## the aqueous cleavage of the Si-N bond of SiF3-NHBH2 (a cluster model of SiBN) by HF, 3 further explicit waters, etchant at 1 mol/L, associative path
ωB97M-V/SMD//B3LYP-D4 results
remark: this method missed its lab check; the change with temperature is unreliable; ωB97M-V's Si-N barriers are far below those from measured etch rates
Δ‡G at 80 °C (greatest increase from the reactants or any preceding local minimum): 53.2 kJ/mol
log10 of the reaction rate per bond in 1/s from the Eyring equation at 80 °C with 1 M etchant: 5.0